DFT results

r2SCAN with semicore states run on reduced-density amorphous InGaZnO₄ (ρ = 5.53 g cm⁻³), O atom (bonded to 1 In and 2 Ga at 1.81 to 2.14 Å), quenched, defect-free, sample ID 1 (remark: such values missed their lab check; a learned potential made the glass) finished: ¹⁷O quadrupole coupling C_Q (eQV_zz/h) = 4.51 MHz
HSE06 on r2SCAN geometries run on a-In–Ga–Zn–O with cation ratio In:Ga:Zn = 1:1:4, O atom (bonded to 1 In and 2 Zn at 1.90 to 2.07 Å), quenched, defect-free, sample ID 4 (remark: such values missed their lab check; a learned potential made the glass) finished: ¹⁷O quadrupole coupling C_Q (eQV_zz/h) = 4.99 MHz
r2SCAN with semicore states run on am-Ga₂O₃, O atom (bonded to 3 Ga at 1.85 to 1.99 Å), quenched, defect-free, sample ID 2 (remark: such values missed their lab check; a learned potential made the glass) finished: ¹⁷O quadrupole coupling C_Q (eQV_zz/h) = 5.08 MHz
LAK on r2SCAN geometries run on amorphous In-Ga-Zn oxide (In:Ga:Zn = 10:1:1), O atom (bonded to 3 In and 1 Zn; 3.59 Å from the defect) at interstitial H (charge +1; as a hydroxyl; nearest metals In at 2.5 Å, In at 2.6 Å, Zn at 2.8 Å, In at 3.1 Å and Ga at 3.3 Å) (remark: such values missed their lab check; a learned potential made the glass) finished: ¹⁷O quadrupole coupling C_Q (eQV_zz/h) = 2.73 MHz